DFT results

PBE+D3(BJ) predicts that a 2D sheet of BiSbS3 has an effective mass of electrons of 0.18 m_0.

DFT (LDA) predicts that ordered Sn0.5Ge0.5O in P4/nmm has an effective mass of electrons of 0.24 m_0.

DFT-PBE gives barium aluminum tantalate in P4/mmm (remark: doubtful) an effective mass of electrons of 0.43 m_0.

GFN1-xTB (tight binding) gives a sheet of W2S3Se (+2% biaxial strain in its plane) an effective mass of electrons of 0.38 m_0.

optB88-vdW gives Ga3Al3NAs5 in Pmm2 an effective mass of electrons of 0.20 m_0.

DFT-PBE gives ordered Ge2.5Si0.5N4 in F-43m an effective mass of electrons of 0.39 m_0.

mBJ predicts that gallium nitride in P63/mmc (at 1.5 GPa) has an effective mass of electrons of 0.25 m_0. In experiments on GaN (wurtzite) at ambient pressure, the electron mass is 0.2 m_e (Gamma valley).

DFT-PBE gives wurtzite AlSb in P63mc an effective mass of electrons of 0.15 m_0. Experimentally, AlSb (F-43m) has an electron mass of 0.3 m_e (optical).

DFT (LDA) gives RbAgO in I4/mmm an effective mass of electrons of 0.47 m_0.

DFT (LDA) gives Ca2TiSnO6 in P4/mmm an effective mass of electrons of 0.63 m_0.

WC predicts that GaAlO3 in R3m (+1.6% biaxial strain in the (11-20) plane, other dimensions held) has an effective mass of electrons of 0.28 m_0.

DFT-PBEsol predicts that potassium zirconate in Pnma has an effective mass of electrons of 0.52 m_0.

DFT-PBEsol predicts that a 2D sheet of HfZrSeS3O2 has an effective mass of electrons of 0.83 m_0.

DFT-PBE gives CsCl-type cesium auride in Pm-3m (at 4 GPa) an effective mass of electrons of 0.20 m_0.

PBE+D3(BJ) predicts that disilicon dinitride oxide in Cmc21 (-0.5% biaxial strain in the (001) plane) has an effective mass of electrons of 0.46 m_0.

DFT-PBEsol predicts that Li7NbO6 in R3 (-1% biaxial strain in the (0001) plane) has an effective mass of electrons of 2.43 m_0.

LDA (VWN) predicts that CuBiTeCl2 in Cmcm has an effective mass of electrons of 0.35 m_0.

DFT-PBE gives lead indium tantalate in P4/mmm (remark: doubtful) an effective mass of electrons of 0.47 m_0.

DFT-PBE gives GeSi4C5 in R3m an effective mass of electrons of 0.33 m_0.

DFT (LDA) predicts that ordered Cd0.875Zn0.125S in P3m1 (+1.6% biaxial strain in the (11-20) plane) has an effective mass of electrons of 0.10 m_0.

DFT (r2SCAN) predicts that LuYAl2O6 in R32 (at 6 GPa) has an effective mass of electrons of 1.08 m_0.

optB86b-vdW predicts that MgScGaO4 in R3m has an effective mass of electrons of 0.43 m_0.

DFT (LDA) predicts that Sn3GeSi2N8 in Pm (+2% biaxial strain in the (100) plane, other dimensions held) has an effective mass of electrons of 0.23 m_0.

DFT (LDA) predicts that lead zirconate in P4mm (on the lattice of PbTiO3) has an effective mass of electrons of 0.27 m_0.

DFT-PBE gives K2AgAlCl6 in Fm-3m (+1.6% biaxial strain in the (001) plane, other dimensions held) an effective mass of electrons of 0.32 m_0.

SCAN predicts that Sr2PbZrO6 in Fm-3m has an effective mass of electrons of 0.37 m_0.

DFT-PBEsol gives Zn2ScAl3O8 in R-3m an effective mass of electrons of 0.35 m_0.

PBE+D3(BJ) gives Hf2SSe3 in P3m1 (remark: doubtful: the gap is so narrow that the bands may be inverted) an effective mass of electrons of 0.44 m_0.

DFT (r2SCAN) predicts that PbMg3S4 in R3m (at 1 GPa) has an effective mass of electrons of 0.81 m_0.

revPBE predicts that Y2Sc2InN5 in Cm (remark: doubtful) has an effective mass of electrons of 0.49 m_0.

MS2 gives Li2TaVO6 in P4/m (remark: doubtful) an effective mass of electrons of 0.56 m_0.

DFT (LDA) predicts that KH2PO3S in Cm (+1% biaxial strain in the (010) plane) has an effective mass of electrons of 0.44 m_0.